Simulation summary

## TlAgS (Pnma), mobile holes (h⁺)
HSE06 + spin-orbit coupling results
Seebeck coefficient S at T = 600 K and doping concentration 1e+18 cm⁻³: 584 μV/K
Seebeck coefficient S at T = 600 K and doping concentration 1e+19 cm⁻³: 387 μV/K
Seebeck coefficient S at T = 600 K and doping concentration 1e+20 cm⁻³: 201 μV/K
Seebeck coefficient S at T = 600 K and doping concentration 1e+21 cm⁻³: 85 μV/K

## Sr10(PO4)6S (P-3), holes
HSE06 + spin-orbit coupling results
remark: The holes are so heavy that they may hop rather than move in bands, which the calculation assumes
Seebeck coefficient S at T = 600 K and doping concentration 1e+18 cm⁻³: 749 μV/K
Seebeck coefficient S at T = 600 K and doping concentration 1e+19 cm⁻³: 550 μV/K
Seebeck coefficient S at T = 600 K and doping concentration 1e+20 cm⁻³: 351 μV/K
Seebeck coefficient S at T = 600 K and doping concentration 1e+21 cm⁻³: 142 μV/K

## YScWO6 (P-31c), n-type conduction
r2SCAN + spin-orbit coupling results
Seebeck coefficient S at T = 600 K and doping concentration 1e+18 cm⁻³: -791 μV/K
Seebeck coefficient S at T = 600 K and doping concentration 1e+19 cm⁻³: -593 μV/K
Seebeck coefficient S at T = 600 K and doping concentration 1e+20 cm⁻³: -395 μV/K
Seebeck coefficient S at T = 600 K and doping concentration 1e+21 cm⁻³: -202 μV/K

## ZnInAlTeSe3 (P1), n-type conduction
r2SCAN + spin-orbit coupling results
Seebeck coefficient S at T = 600 K and doping concentration 1e+18 cm⁻³: -384 μV/K
Seebeck coefficient S at T = 600 K and doping concentration 1e+19 cm⁻³: -200 μV/K
Seebeck coefficient S at T = 600 K and doping concentration 1e+20 cm⁻³: -104 μV/K

## Pb3ZrTi2O9 (Pmm2), mobile holes (h⁺)
r2SCAN + spin-orbit coupling results
Seebeck coefficient S at T = 600 K and doping concentration 1e+18 cm⁻³: 586 μV/K
Seebeck coefficient S at T = 600 K and doping concentration 1e+19 cm⁻³: 389 μV/K
Seebeck coefficient S at T = 600 K and doping concentration 1e+20 cm⁻³: 200 μV/K
Seebeck coefficient S at T = 600 K and doping concentration 1e+21 cm⁻³: 60 μV/K

## Mg2AuGaSe4 (I-42m), n-type conduction
r2SCAN + spin-orbit coupling results
Seebeck coefficient S at T = 600 K and doping concentration 1e+18 cm⁻³: -343 μV/K
Seebeck coefficient S at T = 600 K and doping concentration 1e+19 cm⁻³: -162 μV/K
Seebeck coefficient S at T = 600 K and doping concentration 1e+20 cm⁻³: -51 μV/K

## Ba5SeS4 (Immm), holes
HSE06 + spin-orbit coupling results
Seebeck coefficient S at T = 600 K and doping concentration 1e+18 cm⁻³: 700 μV/K
Seebeck coefficient S at T = 600 K and doping concentration 1e+19 cm⁻³: 502 μV/K
Seebeck coefficient S at T = 600 K and doping concentration 1e+20 cm⁻³: 307 μV/K
Seebeck coefficient S at T = 600 K and doping concentration 1e+21 cm⁻³: 128 μV/K

## MgZr4O9 (C2/m), mobile holes (h⁺)
r2SCAN + spin-orbit coupling results
remark: The holes are so heavy that they may hop rather than move in bands, which the calculation assumes
Seebeck coefficient S at T = 600 K and doping concentration 1e+18 cm⁻³: 726 μV/K
Seebeck coefficient S at T = 600 K and doping concentration 1e+19 cm⁻³: 528 μV/K
Seebeck coefficient S at T = 600 K and doping concentration 1e+20 cm⁻³: 331 μV/K
Seebeck coefficient S at T = 600 K and doping concentration 1e+21 cm⁻³: 147 μV/K